First-principles data

According to DFT (PBEsol), wurtzite ZnO [P63mc] (+1.5% uniaxial strain along [0001]) has an avg. transverse strain εT of -0.512 %.
At the DFT (PBEsol) level, beta-lithium nitride (+3% [1-100] uniaxial strain) shows an avg. transverse strain εT of -0.697 %.
At the DFT (PBEsol) level, platinum(II) sulfide (PtS) [P4_2/mmc] (-0.5% [001] uniaxial strain) shows an avg. transverse strain εT of 0.252 %.
According to DFT (PBEsol), ScInN2 [P-4m2] (-1.2% uniaxial strain along [001]) has an avg. transverse strain εT of 0.481 %.
According to DFT (PBEsol), LiScS2 [R-3m] (+2.25% uniaxial strain along [1-100]) has an avg. transverse strain εT of -0.471 %.
At the DFT (PBEsol) level, hexagonal magnesium diboride (-0.8% [0001] uniaxial strain) shows an avg. transverse strain εT of 0.045 %.
At the DFT (PBEsol) level, T2-MgAl2C2 [P-3m1] (-3% [11-20] uniaxial strain) shows an avg. transverse strain εT of 0.841 %.
According to DFT (PBEsol), lithium arsenide (Li3As) [P6_3/mmc] (+2% [0001] uniaxial strain) has an avg. transverse strain εT of -0.064 %.
At the DFT (PBEsol) level, AlB2-type titanium diboride [P6/mmm] (+2.4% [1-100] uniaxial strain) shows an avg. transverse strain εT of -0.315 %.
At the DFT (PBEsol) level, GeSiC2 [P-4m2] (-0.5% [001] uniaxial strain) shows an avg. transverse strain εT of 0.132 %.
According to DFT (r2SCAN), Al3BN2P2 [P-4m2] (+1.6% [001] uniaxial strain) has an avg. transverse strain εT of -0.499 %.
According to DFT (PBEsol), A-type lanthanum oxide (-1% [11-20] uniaxial strain) has an avg. transverse strain εT of 0.444 %.